DFT results

With r2SCAN, we obtain for a (110) slab of LaAu2 in Imma (film thickness 9.8 Å) a density of states within about 0.2 eV of the Fermi level of 0.700 states/eV per atom.
Calculations on CdZn5O6 in Cm with HSE06 yield a theoretical widest gap near the Fermi level of 1.954 eV and a theoretical gap between filled and empty levels of 1.954 eV.